DFT results

Calculations on FeCoNiGa in F-43m with r2SCAN yield a magnetic moment per atom of 1.4 μB/atom. With r2SCAN+rVV10, we obtain for Cs4Ni2Te5S in P1 a mass density of 5.06 g cm⁻³, an E_hull (compound itself excluded from the hull) of 62 meV/atom and a cohesive energy of 3.18 eV per atom. Calculations on the (0001) face of Ac2SiCl2 in P-3m1 with r2SCAN+rVV10 yield a VBM depth below vacuum (semi-local functional) of 4.35 eV and a semi-local DFT electron affinity (EA) of 3.56 eV. With r2SCAN, we obtain for Zr5PdGe2 in Cmcm a volume per atom of 20 A^3/atom. Calculations on the (110) face of HoPd2Ge in Pnma with r2SCAN yield a work function Φ of 4.2 eV. Calculations on Ca2SbI in R-3m with r2SCAN+rVV10 yield a volume per atom of 34 A^3/atom. Calculations on NbCrC in P4/nmm with r2SCAN yield a volume per atom of 12 A^3/atom. With r2SCAN, we obtain for Cu2Ga3Al3TeS9 in P1 an E_f of -0.9 eV per atom. Calculations on the (10-11) surface of Hf2(CN2)N2 in P-3m1 with HSE06, as a correction to r2SCAN+rVV10 yield a HSE06 E_vac − E_VBM at the most stable surface of 6.19 eV and a HSE06 electron affinity of 2.62 eV. With HSE06, we obtain for Tb2GaAlO6 in P21/c (remark: 4f moments left out) a magnetic moment per atom of 0.0 μB/atom. Calculations on He in an interstitial position in Sc6Ni13Pt3Si7 in R3m with r2SCAN yield a binding energy Eb of one inserted He atom of -0.91 eV, a volume occupied by a single inserted He atom of 3.0 Å³ and a change in total magnetic moment of the cell on adding one He atom of -1.65 μB. Calculations on Ca12Be17O29 in F-43m with HSE06 yield a calculated band gap of 3.4 eV.